formula; space group; functional; result
CaCo4B; P6/mmm; r2SCAN+SOC; "MCA constant 1.46 MJ/m³; magnetocrystalline anisotropy energy 0.17 meV per magnetic atom"
Co₂Fe₂Y; I4/mmm; r2SCAN+SOC; "MCA constant 0.66 MJ/m³; magnetocrystalline anisotropy energy 0.077 meV per magnetic atom; μ₀H_K 1.4 T; magnetic hardness parameter √(K/(μ₀M_s²)) 0.76; upper limit of the energy product 282 kJ/m³"
CrTi₂Ge₂; P4/mbm; r2SCAN+SOC; "MCA constant 0.21 MJ/m³; magnetocrystalline anisotropy energy 0.10 meV per magnetic atom"
FeNiAl2; P4/mmm; r2SCAN+SOC; "MCA constant -0.16 MJ/m³; magnetocrystalline anisotropy energy -0.048 meV per magnetic atom"